MoPO5 (P4/n, #85), Ge_P, 1 of 4 replaced by DFT (PBEsol) -> net spin magnetic moment per cell 2.998 μ_B, highest spin magnetic moment among all atomic sites 0.605 μ_B
ordered In0.25Ga0.75Te (P3m1, #156), Zn_Ga (site 1 of 3), 1 of 12 replaced by DFT-LDA (remark: doubtful) -> net spin magnetic moment per cell 0.000 μ_B, highest spin magnetic moment among all atomic sites 0.000 μ_B
MgVCrO4 (Imma), Pb substituting for V, 1 in 4 by DFT (PBEsol) (remark: doubtful: the moment doesn't fit the electron count, so bands are partly filled on this k-mesh) -> net spin magnetic moment per cell 5.945 μ_B, highest spin magnetic moment among all atomic sites 2.616 μ_B
RuGeS (Pmn21, #31), Mn_Ru, dopant: Mn, 12.5% by r2SCAN meta-GGA -> net spin magnetic moment per cell 3 μ_B, highest spin magnetic moment among all atomic sites 3.126 μ_B
HfSn2S5Se (P3m1, #156), Sb_Se, 1 of 4 replaced by PBE+D3(BJ) (remark: doubtful) -> net spin magnetic moment per cell 0.164 μ_B, highest spin magnetic moment among all atomic sites 0.027 μ_B
Sc2InN3 (Immm, #71), neutral V_In, 30-site supercell by DFT (PBEsol) (remark: doubtful: the moment doesn't fit the electron count, so bands are partly filled on this k-mesh) -> net spin magnetic moment per cell 0.776 μ_B, highest spin magnetic moment among all atomic sites 0.061 μ_B
Li2TiWO6 (R3), V substituting for W, 1 in 4 by WC (remark: doubtful) -> net spin magnetic moment per cell 0.946 μ_B, highest spin magnetic moment among all atomic sites 0.135 μ_B
ordered Sr0.5Ca0.5TiO3 (I-42m, #121), neutral V_Ti, 40-site supercell by PBE+U (remark: doubtful: the moment doesn't fit the electron count, so bands are partly filled on this k-mesh) -> net spin magnetic moment per cell 2.76 μ_B, highest spin magnetic moment among all atomic sites 0.350 μ_B
WMoTe4 (P-3m1), Bi substituting for Te (site 3 of 4), 1 in 24 by DFT-LDA (remark: doubtful) -> net spin magnetic moment per cell 0.002 μ_B, highest spin magnetic moment among all atomic sites 0.000 μ_B
BiSbSTe2 (P1, #1), neutral V_Bi (next to 3 S and 3 Te), 30-site supercell by PBE+D3(BJ) -> net spin magnetic moment per cell 0.993 μ_B, highest spin magnetic moment among all atomic sites 0.182 μ_B
MoSeTe, neutral Mo_Se in a sheet, 36-site supercell by DFT-LDA -> net spin magnetic moment per cell 2 μ_B, highest spin magnetic moment among all atomic sites 1.312 μ_B
CdZnSiO4 (I212121, #24), N_O (site 2 of 2), 1 of 16 replaced by DFT (PBEsol) -> net spin magnetic moment per cell 1 μ_B, highest spin magnetic moment among all atomic sites 0.522 μ_B
ordered Sn0.5Si1.5Ge3Pb (P31m, #157), neutral V_Pb, 36-site supercell by HSE03 (remark: doubtful) -> net spin magnetic moment per cell 0.000 μ_B
MnNiF4 (Cmmm, #65), neutral V_Mn, 24-site supercell by revPBE -> net spin magnetic moment per cell 5 μ_B, highest spin magnetic moment among all atomic sites 4.416 μ_B
ordered W0.5Mo0.5S1.5Se0.5 (P3m1, #156), Nb_W (site 1 of 2), dopant: Nb, 16.7% by PBE+D3(BJ) (remark: doubtful) -> net spin magnetic moment per cell 0.196 μ_B, highest spin magnetic moment among all atomic sites 0.037 μ_B
YNbO4 (P2/c), N substituting for O (4-fold site), 1 in 16 by DFT (PBE) -> net spin magnetic moment per cell 1 μ_B, highest spin magnetic moment among all atomic sites 0.415 μ_B
GeSn5N8 (F-43m), Sb substituting for Sn (4-fold site), 20% Sb by DFT-LDA (remark: doubtful) -> net spin magnetic moment per cell 0.151 μ_B, highest spin magnetic moment among all atomic sites 0.024 μ_B
SnSi5C6 (P3m1, #156), N_C (site 6 of 6), dopant: N, 16.7% by DFT (PBE) (remark: doubtful: the moment doesn't fit the electron count, so bands are partly filled on this k-mesh) -> net spin magnetic moment per cell 0.880 μ_B, highest spin magnetic moment among all atomic sites 0.151 μ_B
alpha-BFO, neutral V_Fe, 40-site supercell by r2SCAN+rVV10 -> net spin magnetic moment per cell 2 μ_B, highest spin magnetic moment among all atomic sites 3.766 μ_B
B3 aluminium phosphide, neutral Al_i, 54-site supercell by DFT-LDA (remark: doubtful: the moment doesn't fit the electron count, so bands are partly filled on this k-mesh) -> net spin magnetic moment per cell 0.544 μ_B, highest spin magnetic moment among all atomic sites 0.009 μ_B
SiGe5N8 (I-4), Ga substituting for Ge (site 2 of 2), 20% Ga by DFT (PBE) -> net spin magnetic moment per cell 1 μ_B, highest spin magnetic moment among all atomic sites 0.116 μ_B
ordered Si0.5Sn0.5 (R-3m, #166), Co_Si, 1 of 14 replaced by DFT (PBEsol) (remark: doubtful: the moment doesn't fit the electron count, so bands are partly filled on this k-mesh) -> net spin magnetic moment per cell 0.784 μ_B, highest spin magnetic moment among all atomic sites 0.469 μ_B
ordered In0.5Ga0.25Al0.25N (P3m1, #156), neutral V_Al, 32-site supercell by DFT (PBEsol) (remark: doubtful: the moment doesn't fit the electron count, so bands are partly filled on this k-mesh) -> net spin magnetic moment per cell 2.401 μ_B, highest spin magnetic moment among all atomic sites 0.414 μ_B
ordered In0.5Ga0.5S0.5Se0.5, As_S in a sheet, 1 of 9 replaced by DFT (PBEsol) (remark: doubtful) -> net spin magnetic moment per cell 1 μ_B